Simulation summary

CdInS2Br (C2/m)
functional: PET-OMAD-S (machine-learned potential)
bulk modulus: 39 GPa

gallium phosphide (GaP) (R-3m, No. 166)
functional: GFN1-xTB (tight binding)
bulk modulus: 59 GPa
experiment: GaP (F-43m): bulk modulus = 88 GPa (293 K)

In2GeSiO7 (Cm, No. 8)
functional: SevenNet-l3i5+D3(BJ) (machine-learned potential)
bulk modulus: 129 GPa

RuNiAl2 (P4/mmm, No. 123)
functional: PW91
bulk modulus: 184 GPa